An O atom (bonded to 2 In and 2 Zn; 3.06 Å from the defect) at an O vacancy (charge 0; the missing O was bonded to 2 In and 2 Zn; nearest metals Zn at 2.1 Å, Zn at 2.2 Å, In at 2.3 Å, In at 2.6 Å and Zn at 3.3 Å) in amorphous In-Zn mixed oxide with a molar In-to-Zn ratio of 1:2 was studied in r2SCAN (remark: such values missed their lab check; a learned potential made the glass), where its quadrupole coupling C_Q of ¹⁷O equals -1.67 MHz and its field-gradient asymmetry η equals 0.77.
the clean ZrN(100) surface after uptake of 14.3 H atoms/nm² (0.84 nm² cell) was studied in r2SCAN+rVV10 (remark: a rebuilt layer, which a real surface needn't reach), where its number of broken back bonds in the cell equals 6.
One impact of a neutral 25 eV Ar atom on non-crystalline Al2O3 with F, in reconstructed form (incident along the normal, aimed at a point 0.1 Å from the highest Al atom, on a line that passes 0.84 Å from F 1.3 Å above the top and 0.10 Å from Al at the top, slab at 0 K, depths below the host's highest atom, negative above it) was studied in r2SCAN molecular dynamics (remark: one trajectory, not a mean; a learned potential made the glass), where its kinetic energy of the slab (at 1.2 fs) equals 0.00 eV, its kinetic energy of the slab (at 7.1 fs) equals 0.00 eV, its kinetic energy of the slab (at 13 fs) equals 0.06 eV, its kinetic energy of the slab (at 20.4 fs) equals 3.47 eV, its kinetic energy of the slab (at 29.5 fs) equals 12.71 eV and its kinetic energy of the slab (at 41.2 fs) equals 13.70 eV.
the reaction Ir(C2H4)2(acac)* + H* → Ir(C2H4)2* + Hacac* on Ir(100) (Hacac: acetylacetone (enol), acac: acetylacetonate) was studied in r2SCAN+rVV10//rev-vdW-DF2 (remark: the same calculation in rev-vdW-DF2 missed its lab check; the saddle is only one stage's, and another may be higher; DFT didn't follow the whole path; an earlier saddle may be higher), where its activation barrier from the separately adsorbed reactants equals 1.03 eV.
An O atom (bonded to 1 In and 2 Ga; 3.44 Å from the defect) at interstitial H (charge +1; as a hydroxyl; nearest metals In at 2.6 Å, Ga at 2.7 Å, In at 2.7 Å, In at 2.8 Å and In at 2.8 Å) in amorphous In-Ga-Zn oxide (In:Ga:Zn = 3:1:1) was studied in HSE06 on r2SCAN geometries (remark: such values missed their lab check; a learned potential made the glass), where its quadrupole coupling C_Q of ¹⁷O equals 5.58 MHz.
A Zn atom (bonded to 4 O; 3.15 Å from the defect) at two interstitial H from a split H2 (charge 0; as one H on metal and a hydroxyl; the metals nearest to either H are Zn at 1.6 Å, Zn at 1.7 Å, Zn at 2.5 Å, Zn at 2.5 Å and In at 2.7 Å) in amorphous In-Zn oxide (In:Zn = 1:3) was studied in LAK on r2SCAN geometries (remark: such values missed their lab check; a learned potential made the glass; includes a lasting rearrangement of the glass), where its quadrupole coupling C_Q of ⁶⁷Zn equals -12.6 MHz.
Within harmonic transition-state theory on optB88-vdW//rev-vdW-DF2, the dissociation of adsorbed CH3CH(CH3)OH into CH3C(CH3)OH* and H* on Ru(0001) carrying 0.6 p-cymene per nm² (1.59 nm² cell, cymene: p-cymene) (remark: the same calculation in rev-vdW-DF2 missed its lab check on clean surfaces' barriers; any barrier to entering the layer is left out; may be too fast, as any rise to the separated fragments isn't counted) is found to have a log10 of the reaction probability per collision from the gas (300 °C, if the layer doesn't block it) of -3.5.
the gas-phase dissociative ionization e⁻ + SnEtCl3 → SnCl3⁺ + C2H5 + 2 e⁻ was studied in CCSD(T)//ωB97X-D3(BJ) (remark: not checked against measurements), where its thermochemical threshold energy at 0 K equals 11.50 eV.
Within a mean-field microkinetic model on r2SCAN+rVV10//rev-vdW-DF2 (worse than guessing on published processes), thermal ALD of Ni on Ni(111) using Ni(Me-amd)2 followed by O2 and then NH3 (doses: 10 Pa for 2 s then 100 Pa for 10 s then 100 Pa for 10 s, with 5 s purges, Me-amd: N,N'-dimethylacetamidinate) (remark: this model missed its lab check; the model has no sink for the precursor's carbon, so any that stays limits growth; no sign that the precursor is stable; saturation is unsure, as dense layers rebuild the surface) is found to have a highest temperature of the ALD window (scanned from 50 to 400 °C) of 400 °C.
Within rev-vdW-DF2, an adsorbed H atom on the Al-terminated Al3Ti(110) surface precovered with 8.6 I atoms/nm² (1.4 nm² cell) (remark: this method missed its lab check on clean surfaces; the surface itself rearranges; the layer rearranges into a lower form than its reference; an adsorbed state may be short-lived; the search may have missed a lower arrangement of the layer; may include a further rebuilding of the surface) is found to have a formation energy (against H2(g)) of -0.26 eV and a change in adsorption energy from the clean surface (positive if weaker) of -0.11 eV.
Within optB88-vdW//rev-vdW-DF2, the reaction Al(C2H5)(Cp)* → Al(Cp)* + C2H5* on Al-terminated Ni2Al3(10-11) (remark: this method puts whole depositions too far uphill; an adsorbate's ring lies on the surface, and has nearly left its metal) is found to have a reaction energy (each species adsorbed separately) of -0.09 eV.
Within PBEsol on rescaled r2SCAN geometries, an extra S atom in amorphous Ta2N (in one cell, at the highest saddle of the easiest endless path, with nearby atoms Ta 2.23, Ta 2.26, Ta 2.30, Ta 2.53, Ta 2.68 Å away, without zero-point energy) (remark: not checked against measurements; for H in metallic glasses such barriers are mostly above the measured ones; a learned potential made the glass) is found to have an activation energy of permeation (per atom, from triplet S2 gas) of 1.07 eV.